DFT results

Within LDA, CuFeBr₃I (space group P1) is found to have a largest spin moment on one atom of 3.673 μB.
Within r²SCAN+D4, the (010) surface plane of Ba₂HgO₂Br₂ (space group C2/m) (10.6 Å slab) (remark: doubtful: it includes the strain energy of another functional's geometry) is found to have a surface energy of 0.55 J/m².
The neutral v_{Ba} defect (3-fold site) in Ba₅As₂ (space group P-1) (28-site supercell, μ_As at the As-rich limit) was studied in GGA-PBEsol, where its formation energy equals -0.02 eV.
FrAgSnCl₂F₄ (space group C2) was studied in r²SCAN, where its shear modulus (Hill average) equals 5.65 GPa, its Young's modulus (Hill average) equals 15.26 GPa, its energy of mixing from FrAgSnF6 and FrAgSnCl6 in the P312 structure equals -17.58 meV/atom, its Poisson's ratio (Hill average) equals 0.350, its longitudinal speed of sound in a polycrystal equals 2.393 km/s and its transverse speed of sound in a polycrystal equals 1.149 km/s.
The neutral Cdᵢ defect in CdZn₃S₃Te (space group Cm) (32-atom supercell) was studied in LDA, where its calculated widest gap near the Fermi level equals 0.280 eV and its calculated gap between filled and empty levels equals 0.280 eV.
Within GGA-PBEsol, In₅Sn₂Bi₄ (space group P2/m) is found to have a lattice constant a of 8.342 Å, a lattice constant b of 3.358 Å and a lattice constant c of 10.97 Å.
The neutral v_{Ba} defect in Ba₃Bi₄O₁₂ (space group Im-3) (38-atom supercell) was studied in HSE, where its density of states within about 0.4 eV of the Fermi level equals 0.055 states/eV per atom.
LaPdAs (space group Cmcm) was studied in GGA-PBEsol, where its shear modulus (Hill average) equals 42.97 GPa, its Young's modulus (Hill average) equals 113.1 GPa, its Poisson's ratio (Hill average) equals 0.316, its longitudinal speed of sound in a polycrystal equals 4.420 km/s, its transverse speed of sound in a polycrystal equals 2.291 km/s and its elastic Debye temperature equals 273.9 K.